DFT results

DFT (LDA) gives ordered Ga2Si0.5Ge1.5O7 (space group No. 166) (at the lattice parameters of In4SiGe3O14) a calculated band gap of 0.21 eV.